Simulation summary

Within r2SCAN meta-GGA, In2Al3P2Sb3 (space group R3m) is found to have a lowest zone-centre optic mode frequency (negative when imaginary) of 33.58 cm^-1.